Calculated properties

crystal  symmetry  theory  remark  enthalpy of mixing ΔH$_{mix}$ from the Pmm2 end members LuScS$_{2}$Br$_{2}$ and LuScS$_{2}$Cl$_{2}$ [meV per atom]
ScLuS$_{2}$BrCl  Pmm2, #25  r2SCAN  doubtful: it includes the strain energy of another functional's geometry  4.597
Sc$_{2}$Lu$_{2}$S$_{4}$BrCl$_{3}$  Fmm2, #42  SCAN+rVV10  -  2.957